Calculated properties

Br1 Ho1 I2 (C2/m) by r²SCAN+rVV10 shifted to the HSE06 gap → refractive index at 589 nm (at 42° from c) 2.04, refractive index at 589 nm (along b) 2.07, refractive index at 589 nm (at 23° from a) 2.13
As2 La4 Se1 Si1 (P2/m) by r²SCAN+rVV10 (remark: metallic, and in good metals electrons carry most of the heat) → bulk over shear modulus 1.69, longitudinal sound speed 4.61 km/s, transverse sound speed 2.65 km/s, mean sound speed 2.95 km/s, Debye temperature 284 K, minimum lattice thermal conductivity 0.58 W/(m K)
β-WB (Cmcm) by r2SCAN → interband ε2 (0.5 eV) 32, interband ε2 (0.75 eV) 38, interband ε2 (1 eV) 39, interband ε2 (1.25 eV) 26, interband ε2 (1.5 eV) 25, interband ε2 (2 eV) 25
La2Ir4ZnSb3 (P-4m2) by r2SCAN → nearest neighbours (Ir–Sb) 2.56 Å, nearest neighbours (Ir–Zn) 2.60 Å, nearest neighbours (La–Ir) 3.32 Å
Mn3 Pd1 Pt4 (Cmmm) by r2SCAN → states at Fermi level with spin-orbit coupling 0.48 per eV per atom
VNi12In3 (P4/mmm) by r2SCAN → field gradient Vzz (V) 0.71 ×10²¹ V/m², field gradient's asymmetry (V) 0.00, quadrupole coupling size (V) 0.890 MHz, highest NQR line (V) 0.191 MHz
Ba1 F1 Ge1 In1 (P4/nmm) by r²SCAN+rVV10 → wavelength (dip in reflectance) 470 nm, reflectance (dip in reflectance) 43 %
Ac1 B4 Fe3 O12 (R32) by r²SCAN+U → electron density of states mass 27 m_e, effective density of conduction states at 300 K 3.5e+21 per cm³, distance to the next conduction band of its spin 0.00 eV, hole mass 3.0 m_e, hole density of states mass 3.0 m_e, effective density of valence states at 300 K 1.3e+20 per cm³
F6 Mg1 Mo1 (P3̄1c) by r²SCAN+U shifted to the HSE06 gap → refractive index at 589 nm (across c) 1.58, refractive index at 589 nm (along c) 1.60
Sr3CaS4 (Cmmm) by r²SCAN + SOC → valence split off energy 0.10 eV, valence spin splitting 0.00 meV, valence spin splitting coefficient α 0.00 eV Å, conduction spin splitting 0.00 meV, conduction spin splitting coefficient α 0.00 eV Å
Co4 Ni1 Zr1 (F4̄3m) by r²SCAN + SOC → orbital moments (spins along a, Zr) -0.013 μB, orbital moments (spins along a, Co) 0.075 μB, orbital moments (spins along a, Ni) 0.056 μB
Ca1 Cd2 Sb2 (P3̄m1) by r²SCAN+rVV10 → nearest neighbours (Cd–Sb) 2.87 Å, nearest neighbours (Ca–Sb) 3.23 Å
Cu1 Sn3 Y1 (Pbcm) by r2SCAN → calculated band gap with spin-orbit coupling 0.00 eV
Ag3 F7 Zn2 (I4/mmm) by r2SCAN → mean electron mass 0.44 electron masses
Cs2 Se4 Sr1 Zn2 (C2/m) by r²SCAN+rVV10 → electron mass (along b) 0.21 m_e, electron mass (at 9° from the normal to the bc plane) 0.30 m_e, electron mass (at 9° from c) 0.31 m_e
FeAuBr5 (C2/c) by r²SCAN+U+rVV10 → states at the Fermi level per eV per atom of its element (Fe 3d) 0.045, states at the Fermi level per eV per atom of its element (Au 5d) 0.15, states at the Fermi level per eV per atom of its element (Br 4p) 0.060